r²SCAN gives Si dangling bond back-bonded to three Si atoms, plus added O, near the nitrided SiO$_{2}$/Si(001) interface (1.4 Å from interface 1 on the Si side) (remark: one site in one model; the site was built around H, so may be tight; a lower structure may be missing; the passivant also bonds to other atoms; not checked against measurements) a binding energy (positive if bound) relative to a free O atom (charge -1 before and after) of 6.20 eV, a binding energy (positive if bound) relative to a free O atom (Fermi level at the VBM of Si) of 5.63 eV, a binding energy (positive if bound) relative to a free O atom (Fermi level at mid-gap of Si) of 6.01 eV and a binding energy (positive if bound) relative to a free O atom (Fermi level at the CBM of Si) of 6.20 eV.